r²SCAN gives Be3Cu2Ru (space group P4/mmm) a ρ_calc of 7.07 g cm⁻³, a cohesion energy of 4.39 eV atom⁻¹ and a N(EF) of 0.44 per eV per atom.

r²SCAN+D4 gives Cu4SI2 (space group P21) a ρ_calc of 5.87 g cm⁻³ and an energy above the convex hull of competing phases of 39 meV/atom.

r²SCAN+rVV10 predicts that YLiF4 (space group I41/a) has a ρ_calc of 4.05 g cm⁻³, an energy above the convex hull of competing phases of 1 meV/atom and a cohesion energy of 5.68 eV atom⁻¹. In experiments on it, the density is 3.99 g/cm³ (scheelite).

r²SCAN+rVV10 gives PdSeO3 (space group C2/m) a ρ_calc of 5.34 g cm⁻³, an energy above the convex hull of competing phases of 7 meV/atom and a cohesion energy of 3.84 eV atom⁻¹.